First-principles data

Sc-Pt-Ni-Au compound Sc4PtNi2Au [R-3m], (11-20) face, t_film = 11.4 Å by r2SCAN meta-GGA => surface energy per unit area 1.32 J m-2
Pt-Cu-Sn compound Pt4CuSn [C2/m], (100) face, t_film = 4.4 Å by HSE03+SOC (remark: doubtful: it includes the strain energy of another functional's geometry) => surface energy per unit area 1.36 J m-2
Ag-Cu-Au-Sn compound AgCuAu2Sn2 [Cmme], (010) face, t_film = 19.9 Å by DFT-LDA (remark: doubtful: it includes the strain energy of another functional's geometry) => surface energy per unit area 1.05 J m-2
PuOBr (100) surface [P4/nmm], t_film = 4.0 Å by optPBE-vdW (remark: doubtful: it includes the strain energy of another functional's geometry) => surface energy per unit area 0.52 J m-2
Pd-Au compound Pd4Au3 [Immm], (110) face, t_film = 11.4 Å by HSE06 hybrid DFT (remark: doubtful: it includes the strain energy of another functional's geometry) => surface energy per unit area 1.16 J m-2
Au2SnSb [R-3m], (11-20) surface, 14.2 Å film by r2SCAN meta-GGA => surface energy per unit area 0.66 J m-2
indium selenide In3Se [R-3m], (10-10) face, t_film = 3.4 Å by DFT (PBEsol) => surface energy per unit area 0.40 J m-2
Ca-Pt-Ga-Sn compound CaPt2GaSn [P4/nmm], (101) face, t_film = 7.9 Å by HSE06 hybrid DFT (remark: doubtful: it includes the strain energy of another functional's geometry) => surface energy per unit area 0.90 J m-2
hafnium titanium silicide HfTiSi [Pnma], (010) face, t_film = 7.3 Å by HSE06 hybrid DFT (remark: doubtful: it includes the strain energy of another functional's geometry) => surface energy per unit area 2.36 J m-2
Au-Sn-Bi compound Au4Sn2Bi3 [C2/m], (001) face, t_film = 8.1 Å by DFT (PBEsol) => surface energy per unit area 0.41 J m-2
ordered CdS0.2Te0.8 (100) surface [I-4m2], t_film = 6.8 Å by r2SCAN+SOC (remark: doubtful: it includes the strain energy of another functional's geometry) => surface energy per unit area 0.31 J m-2
V-Ni-Cu compound V2NiCu [P4/mmm], (110) face, t_film = 8.8 Å by DFT (PBEsol) => surface energy per unit area 2.66 J m-2
Ta-Nb-W compound Ta5NbW6 [Immm], (001) face, t_film = 13.6 Å by r2SCAN meta-GGA => surface energy per unit area 3.10 J m-2
NbNi2Al [P63/mmc], (11-20) surface, 10.0 Å film by HSE06 hybrid DFT (remark: doubtful: it includes the strain energy of another functional's geometry) => surface energy per unit area 2.46 J m-2
Se (111) surface [Pm-3m], t_film = 6.4 Å by DFT (PBEsol) => surface energy per unit area 0.79 J m-2; vs experimental value: Se (P3121): mean surface energy 0.291 J/m² (sessile drop)
KAg2PSe4 [I-42m], (100) surface, 10.3 Å film by r2SCAN+rVV10 => surface energy per unit area 0.30 J m-2
Hf-Zn compound Hf2Zn3 [Cmcm], (001) face, t_film = 8.4 Å by HISS (remark: doubtful: it includes the strain energy of another functional's geometry) => surface energy per unit area 1.85 J m-2
rhenium oxide ReO3 [P6/mmm], (10-10) face, t_film = 12.3 Å by HSE12s+SOC (remark: doubtful: it includes the strain energy of another functional's geometry) => surface energy per unit area 1.21 J m-2
Y2TeS [R3m], (11-20) surface, 4.0 Å film by WC (remark: doubtful: it includes the strain energy of another functional's geometry) => surface energy per unit area 0.91 J m-2
Ga3NPAs (010) surface [Imm2], t_film = 7.4 Å by HSE06 hybrid DFT => surface energy per unit area 0.64 J m-2
lead gold iodide Pb2AuI7 [P-1], (100) face, t_film = 17.3 Å by HISS (remark: doubtful: it includes the strain energy of another functional's geometry) => surface energy per unit area 0.06 J m-2
Y-Zn compound YZn3 [Pnma], (001) face, t_film = 5.0 Å by DFT-LDA (remark: doubtful: it includes the strain energy of another functional's geometry) => surface energy per unit area 1.45 J m-2
Fe-Pd compound Fe2Pd5 [C2/c], (001) face, t_film = 10.5 Å by r2SCAN meta-GGA (remark: doubtful: it includes the strain energy of another functional's geometry) => surface energy per unit area 1.81 J m-2
Ti-Ir-Zn compound TiIrZn2 [P2_1/m], (100) face, t_film = 9.9 Å by r2SCAN meta-GGA => surface energy per unit area 1.43 J m-2
Ru-Ni compound RuNi4 [Immm], (010) face, t_film = 5.3 Å by r2SCAN meta-GGA (remark: doubtful: it includes the strain energy of another functional's geometry) => surface energy per unit area 2.48 J m-2
Ir [R-3m], (10-11) surface, 11.7 Å film by WC (remark: doubtful: it includes the strain energy of another functional's geometry) => surface energy per unit area 2.75 J m-2
IrSbAs (001) surface [P2_1/c], t_film = 11.7 Å by DFT (PBEsol) => surface energy per unit area 1.31 J m-2
Fe-Co-Ni compound Fe2Co2Ni [R3m], (11-20) face, t_film = 7.4 Å by EAM (force field) => surface energy per unit area 2.02 J m-2
hafnium nickel germanide HfNi3Ge2 [P6_3/mmc], (10-10) face, t_film = 7.0 Å by r2SCAN meta-GGA => surface energy per unit area 1.75 J m-2
Ca2Au2PSb [P3m1], (11-20) surface, 8.9 Å film by DFT (PBEsol) => surface energy per unit area 0.73 J m-2
Ir-Pt compound IrPt2 [P-3m1], (10-10) face, t_film = 12.0 Å by PET-OMAD-S (machine-learned potential) => surface energy per unit area 2.15 J m-2
Ir-Co-Ni-Ga compound IrCo2NiGa4 [R-3m], (11-20) face, t_film = 6.2 Å by r2SCAN meta-GGA => surface energy per unit area 1.42 J m-2